Simulation summary

- CrTa2 (#139): DFT-LDA elastic constant C13 182.7 GPa, elastic constant C33 362.1 GPa, elastic constant C44 39.80 GPa, Poisson's ratio (Hill average) 0.391, longitudinal speed of sound in a polycrystal 4.601 km/s, transverse speed of sound in a polycrystal 1.950 km/s
- CsMg4SbBi2 (P4/mmm): DFT (PBEsol) elastic constant C13 11.32 GPa, elastic constant C33 30.02 GPa, elastic constant C44 11.72 GPa, Poisson's ratio (Hill average) 0.228, longitudinal speed of sound in a polycrystal 2.916 km/s, transverse speed of sound in a polycrystal 1.730 km/s
- CCr2GeLaSi (#99): DFT (PBEsol) elastic constant C13 70.63 GPa, elastic constant C33 261.8 GPa, elastic constant C44 119.7 GPa, largest spin moment on one atom 0.347 μB, Poisson's ratio (Hill average) 0.194, longitudinal speed of sound in a polycrystal 6.782 km/s
- Ge2NiRuSm (#119): DFT (PBEsol) elastic constant C13 81.96 GPa, elastic constant C33 164.0 GPa, elastic constant C44 76.80 GPa, largest spin moment on one atom 5.558 μB, Poisson's ratio (Hill average) 0.261, longitudinal speed of sound in a polycrystal 4.797 km/s
- ordered MgS0.5Se0.25Te0.25 (#115): DFT (r2SCAN) elastic constant C13 44.44 GPa, elastic constant C33 60.39 GPa, elastic constant C44 25.35 GPa, Poisson's ratio (Hill average) 0.343, longitudinal speed of sound in a polycrystal 5.053 km/s, transverse speed of sound in a polycrystal 2.471 km/s
- Ag2Al4CoNi (#99), with the lattice vectors of Ru2CoNiAl4: DFT (PBEsol) elastic constant C13 195.2 GPa, elastic constant C33 277.5 GPa, elastic constant C44 128.0 GPa, largest spin moment on one atom 0.567 μB, Poisson's ratio (Hill average) 0.346, longitudinal speed of sound in a polycrystal 6.519 km/s
- AlCuNi2 (#123): DFT (PBEsol) elastic constant C13 163.3 GPa, elastic constant C33 236.4 GPa, elastic constant C44 142.2 GPa, Poisson's ratio (Hill average) 0.293, longitudinal speed of sound in a polycrystal 6.300 km/s, transverse speed of sound in a polycrystal 3.409 km/s
- germanium diiodide (GeI2) (#186): rev-vdW-DF2 elastic constant C13 8.57 GPa, elastic constant C33 23.65 GPa, elastic constant C44 6.72 GPa, Poisson's ratio (Hill average) 0.263